Computed values

a-InGaZnO4 obtained at a quenching rate of 270 K ps⁻¹, nearest metal to an H on metal at an O vacancy holding two H (charge 0) / LAK ΔSCF on r2SCAN geometries (remark: not checked against measurements; a learned potential made the glass; some sites include a lasting rearrangement of the glass) / Zn 2p binding energy minus its mean over Zn atoms in the defect-free film, highest of 5 sites where the atom in question is Zn 0.31 eV / site-to-site variation (1σ) in the Zn 2p core-level shift across the 5 sites where the atom in question is Zn 0.11 eV